Compound	Symmetry	Case	Functional	Result
Co	Fm-3m	solute Sn on the (111) surface, unreconstructed, with the B step (close-packed, with a triangular microfacet), on the vicinal (332) surface with terraces 11.3 Å wide, one Sn per 7.3 Å of step, with Sn in place of a step-edge Co atom	DFT (PBEsol)	height above the unrelaxed step edge 0.34 Å; offset from the unrelaxed step edge towards the lower terrace 0.20 Å; shortest Sn-Co distance 2.56 Å
Mo	Im-3m	solute Ga on the (110) surface, unreconstructed, with the step along [1-11], on the vicinal (5 4 -1) surface with terraces 11.5 Å wide, one Ga per 8.1 Å of step, with Ga in place of a top-layer Mo atom at the step's foot	DFT (PBEsol)	height above the unrelaxed step edge -2.01 Å; offset from the unrelaxed step edge towards the lower terrace 1.46 Å; shortest Ga-Mo distance 2.69 Å
Ru	P6$_{3}$/mmc, #194	foreign Co atom on the (0001) crystal face, unreconstructed stepped (01-19) surface, terraces averaging 10.5 Å in width between alternating A- and B-type steps, Co adatom bound to the A-type step (close-packed, square microfacet), 1 Co per 8.1 Å of step length	DFT (PBEsol)	height above the unrelaxed step edge -0.26 Å; offset from the unrelaxed step edge towards the lower terrace 2.11 Å; shortest Co-Ru distance 2.37 Å